According to HSE06, SnSiGe₂ in Pmm2 has a volume of 25.0 Å³/atom.

At the r2SCAN level, tin sesquioxide in P2₁/c (fixed Pb₂O₃ cell) shows a static dielectric constant of 19.9.

According to r2SCAN, CdMnP in P4/nmm has a formation energy of -0.24 eV/atom.

At the vdW-DF2 level, Rh₃Zn in Pm3̄m shows a density of states within about 0.2 eV of the Fermi level of 1.338 states/eV per atom and a mean Fermi velocity of 2.953 10⁵ m/s.

At the DD-r2SCANH level, CsLiI2 in P4/nmm shows a calculated band gap of 5.89 eV.

According to PBEsol, CaMg₃C₆ in Pm has a formation energy of 0.12 eV/atom.

At the optB88-vdW level, IrIn2 in Fm-3m shows a lowest optical phonon at the zone centre (negative if imaginary) of 132.8 cm⁻¹.

At the PBEsol level, GaAlAsBi in P3m1 shows a bulk modulus of 52 GPa.